DFT results

Sn$_{2}$Pb$_{2}$HgSe$_{5}$ [#8]
functional: PET-OMat-S (machine-learned potential)
formation energy per atom: -0.41 eV per atom

ordered Y$_{3}$Sc$_{0.5}$In$_{0.5}$N$_{4}$ [#10]
functional: optB88-vdW
remark: doubtful: it includes the strain energy of another functional's geometry
formation energy per atom: -1.95 eV per atom

Zr$_{2}$Mo$_{2}$C$_{3}$ [#166]
functional: r²SCAN+rVV10
formation energy per atom: -0.32 eV per atom

WCoCu4 [F-43m]
functional: MACE-MPA-0 (machine-learned potential)
formation energy per atom: 0.31 eV per atom

Pb$_{3}$HgS$_{2}$Se$_{2}$ [#160]
functional: DFT-HSE06
remark: doubtful: it includes the strain energy of another functional's geometry
formation energy per atom: -0.43 eV per atom

HfSTe [#11]
functional: PET-MAD-S 1.6 (machine-learned potential)
remark: doubtful: it includes the strain energy of another functional's geometry
formation energy per atom: -1.42 eV per atom

CrCu$_{4}$ [#2]
functional: PET-OMat-S (machine-learned potential)
remark: not the ground state
formation energy per atom: 0.17 eV per atom

HfMnRhFe [#111]
functional: PET-OMat-S (machine-learned potential)
formation energy per atom: -0.30 eV per atom

C14H10N4 [P-1]
functional: r²SCAN+D4
remark: doubtful: it includes the strain energy of another functional's geometry
formation energy per atom: 0.06 eV per atom

Cu3In2Sb [P4/mmm]
functional: DFT (LDA)
formation energy per atom: 0.27 eV per atom

CrIr2 [Cmcm]
functional: DFT-HSE06
remark: doubtful: it includes the strain energy of another functional's geometry
formation energy per atom: 0.20 eV per atom

Sr2RhPt3Si4 [P-4m2]
functional: DFT-r2SCAN
formation energy per atom: -0.98 eV per atom

TaSn$_{3}$S$_{8}$ [#164]
functional: r²SCAN+D3(BJ)
formation energy per atom: -0.72 eV per atom

Ag$_{6}$AsPS$_{8}$ [#6]
functional: DFT-PBEsol
formation energy per atom: -0.14 eV per atom

HfV2In [P4/mmm]
functional: PET-OMat-S (machine-learned potential)
remark: not the ground state
formation energy per atom: 0.14 eV per atom

GaB$_{2}$N$_{2}$As [#42]
functional: RPA@r²SCAN
formation energy per atom: -0.30 eV per atom

WMoO6 [R3m]
functional: DFT-HSE06
formation energy per atom: -2.01 eV per atom

aluminium phosphate [#180]
functional: DFT-r2SCAN
formation energy per atom: -2.92 eV per atom
lab value: AlPO4 (berlinite, P3121): formation enthalpy -1733.4 kJ/mol (298.15 K)

WTaSi$_{4}$C$_{6}$ [#156]
functional: SevenNet-0 (machine-learned potential)
formation energy per atom: -0.08 eV per atom

Sn3TeS3Se2 [P3m1]
functional: optB88-vdW
remark: doubtful: it includes the strain energy of another functional's geometry
formation energy per atom: -0.36 eV per atom

CoSnCl$_{6}$ [#148]
functional: N12
formation energy per atom: -0.66 eV per atom

TiSnN$_{2}$H$_{2}$ [#99]
functional: RPA@r²SCAN
formation energy per atom: 0.22 eV per atom

ZrAu$_{4}$ [#87]
functional: MS1
remark: doubtful: it includes the strain energy of another functional's geometry
formation energy per atom: -0.53 eV per atom

ZnHg4STe4 [Imm2]
functional: PBEsol+D3(BJ)
remark: doubtful: it includes the strain energy of another functional's geometry
formation energy per atom: -0.10 eV per atom